We ran PBE+D3(BJ) on a 2D sheet of Pb3CaI8 and found that its ionisation energy is 6.48 eV.